Computed values

formula; space group; functional; density [g/cm³]; energy above competing phases [meV/atom]; cohesive energy [eV/atom]
RaZrO₃; Pm3̄m; r2SCAN+rVV10; 8.00; -57; 6.84